Calculated properties

r²SCAN run on AlZn2AgS4 in #121 (remark: signs depend on the cell's orientation) finished: electro-optic coefficient r41 = 1.78 pm/V, electro-optic coefficient r63 = 1.64 pm/V
r²SCAN run on rock-salt scandium monosulphide, at T = 600 K (remark: metallic, and in good metals electrons carry most of the heat; by r2SCAN, their part is 22 W/(m K) at 300 K; the lattice part leaves out scattering by electrons, so may be too high) finished: κ_lat = 16 W m-1 K-1, lattice thermal conductivity κ_pure of isotopically pure material = 16 W m-1 K-1, lattice contribution to the thermal conductivity with 100 nm grains = 8.5 W m-1 K-1, lattice thermal diffusivity = 7.2 mm²/s, volumetric heat capacity at constant volume = 2.28 MJ/(m³ K), heat-capacity-weighted phonon–phonon linewidth in per cent of frequency = 4.3